Compound, Symmetry, Case, Method, Remark, Formation enthalpy [eV/atom], lab value
Na3Cl2F, I4/mmm, -, PBE+D3(BJ), doubtful: it includes the strain energy of another functional's geometry, -2.17, -
InGaAl2N4, P-4m2, -, PET-OMat-S (machine-learned potential), -, -0.80, -
FeNi3B4, Pm, -, PBEsol, -, -0.36, -
Ge4S2SeTe, Cm, -, PET-OMat-S (machine-learned potential), doubtful: it includes the strain energy of another functional's geometry, -0.18, -
cubic perovskite LaCuO3, -, started as Pm-3m, LDA, -, -2.28, -
RuNiCo2, P4/mmm, -, PBEsol, -, 0.15, -
ScGaAl2N4, Pm, -, MACE-MPA-0 (machine-learned potential), -, -1.23, -
33R-SiC, R3m, -, r2SCAN, -, -0.36, "SiC (cubic, beta, F-43m): formation enthalpy = -65.3 kJ/mol, or -0.338 eV/atom (298.15 K)"
InGaAlSb3, Cm, started as Cm (form 2), MACE-MPA-0+D3(BJ) (machine-learned potential), -, -0.08, -
CoPd2NiGe4, Pm, -, AM05, doubtful: it includes the strain energy of another functional's geometry, -0.38, -
MgCdZnSe3, P3m1, -, PBEsol, -, -0.79, -
Ga4Al2P3As3, Pm, -, PBE, doubtful: it includes the strain energy of another functional's geometry, -0.42, -
CsS2O6, Fd-3m, -, r²SCAN+D4, -, -0.74, -
Ti3NiSi8, Pm-3m, -, BLYP, doubtful: it includes the strain energy of another functional's geometry, 0.04, -
SrPbNbTiO6, I-4, -, PBEsol, doubtful: it includes the strain energy of another functional's geometry, -2.88, -
Pd2Au3Ag2Si3, P2/m, -, PET-OMat-S (machine-learned potential), -, -0.12, -
BaCaNb2O6, P4/mmm, -, r2SCAN, -, -3.10, -
TaPbS2, P63/mmc, -, PBEsol, doubtful: it includes the strain energy of another functional's geometry, -0.93, -
Cd2SeTe, P-4m2, -, PBEsol, -, -0.45, -
In2Sc3N5, C2/m, -, MACE-MPA-0 (machine-learned potential), -, -1.05, -
Pb2HfNbO6, P4/mmm, -, r2SCAN, -, -2.43, -
Ni6SiSe2, I4mm, -, PBEsol, -, -0.39, -
TaMoSe4, P-3m1, -, PET-MAD-S 1.6 (machine-learned potential), doubtful: it includes the strain energy of another functional's geometry, -0.81, -
ScInSi2O7, C2/m, -, LDA, doubtful: it includes the strain energy of another functional's geometry, -3.08, -
chalcopyrite CdSnAs2, -, -, LAK, doubtful: it includes the strain energy of another functional's geometry, -0.20, formation enthalpy = -60.7 kJ/mol
Mg3Zn5O8, Pm, Pm order with 54% unlike pairs, PBEsol, -, -1.95, -
GaAlS3, C2/m, -, PBEsol+D3(BJ), doubtful: it includes the strain energy of another functional's geometry, -0.99, -
CaSnPb2, P4/mmm, -, PBEsol, -, -0.40, -
Ca2V3O8, C2/m, -, PBE+U, -, -2.87, -
MgB2TiO6, R-3, -, PBE, doubtful: it includes the strain energy of another functional's geometry, -2.65, -
Pt3Ga7, Im-3m, -, PBE, -, -0.54, -
PbCdSSe, P-6m2, -, PBEsol, doubtful: it includes the strain energy of another functional's geometry, -0.32, -